1. Ba3CaO9Pu2 (P321): r²SCAN+U formation energy -3.21 eV atom⁻¹
2. MnFeSn4 (I422): r2SCAN 3d-projected electron count per Mn site in the occupied bands 5.8, occupied Mn 3d band centre relative to EF -2.74 eV, 3d-projected electron count per Fe site in the occupied bands 6.8, occupied Fe 3d band centre relative to EF -2.53 eV, 5s-projected electron count per Sn site in the occupied bands 1.6, occupied Sn 5s band centre relative to EF -7.15 eV
3. Mg2Sn3Y (Cmmm): r2SCAN wavelength of the reflectance dip 490 nm, reflectivity at the dip 58 %
4. Ag2F8Fe (P-3m1): r²SCAN+U worst-axis resistivity scaling figure of merit ρ0 × λ 854 ×10⁻¹⁶ Ω m²